Calculated properties

silver [No. 225], dissolved Sc; RPBE on r2SCAN geometries (remark: the same calculation in r2SCAN missed its lab check on differences between solutes); equilibrium vacancy-mechanism diffusion activation energy Q, measured from its lowest-energy site 1.20 eV
α-aluminum oxide, N_O-V_O associate, M_tot = 0 μ_B at q = +3, M_tot = 1 μ_B at q = +2, metastable state at q = +2; r²SCAN (remark: it has rearranged away from the named sites; one vibration describes it poorly; from an extrapolated curve; such values missed their lab check); SHR in charge state +3, from the geometry of charge state +2 43
initially clean m-HfO2(-111) carrying 0.8 added HCl per nm², recoil ejection of HfCl from the surface, outward normal recoil on the HfCl moiety as a whole, bridging ligands shared with neighbours included, surface coordination 6 Hf-O/2 Cl-Hf, Hf 1.82 Å down from the highest atom, 1.31 nm² surface cell, 0 K; HSE06 on r2SCAN geometries (remark: not checked against measurements); unrelaxed removal energy of neutral HfCl (all atoms fixed) 24.12 eV
LaAlO3 (amorphous), reaction Al-O + NH3 → Al-NH2 + H-O of one molecule with one Al-O bond, avg. over 3 typical bond sites; r2SCAN on r2SCAN+rVV10 geometries (remark: the same calculation in r2SCAN+rVV10 missed its lab check on reaction energies; a learned potential made the glass; the search is unsure in glasses with a metal; at some sites the attacked bond doesn't fully break; at some sites the search may have missed a lower form; at some sites it includes a lasting rearrangement of the glass); energy change on reaction, starting from the free gas and the gas-free glass (negative when favoured) 1.77 eV
tungsten mononitride [No. 221], Os_N, chemical potentials bounded by the elemental phases or spontaneous vacancy formation, competing compounds not considered; optB86b-vdW on r2SCAN geometries (remark: not checked against measurements); heat of solution of bulk osmium at the W-rich limit 2.40 eV; heat of solution of bulk osmium at the N-rich limit 3.48 eV
gaseous BMe2(dmp), name: (3-dimethylaminopropyl)dimethylborane; G0W0@ωB97X-D3(BJ)//ωB97X-D3(BJ); EB of occupied level 13 (numbered from the HOMO, degenerate levels grouped) 14.9 eV; EB of occupied level 14 (numbered from the HOMO, degenerate levels grouped) 15.5 eV; EB of occupied level 15 (numbered from the HOMO, degenerate levels grouped) 16.3 eV; EB of occupied level 16 (numbered from the HOMO, degenerate levels grouped) 17.0 eV; EB of occupied level 17 (numbered from the HOMO, degenerate levels grouped) 17.5 eV; EB of occupied level 18 (numbered from the HOMO, degenerate levels grouped) 19.0 eV
HfAl3 [No. 139], free-standing 1.41 nm thick (112) film, D022-type, 6 atomic planes; RPBE on rescaled r2SCAN geometries (remark: this method missed its lab check on elements' work functions); electron work function 3.85 eV
Si0.5Ge0.5(100)-(2×1), with one H on each dimer atom, band of the antisymmetric deformation of CH3 bonded to N (the lower in wavenumber of 2 such; 2 modes per cell) at the reacting site after the step Si-H* + Hf(NEtMe)4 → Si-Hf(NEtMe)3* + HNEtMe, 1.2 nm² cell; GGA-PBEsol (remark: not checked against measurements; one random arrangement of the alloy; the product may have lower forms); absolute IR intensity A per cell (E-field perpendicular to the surface) 2.8 km/mol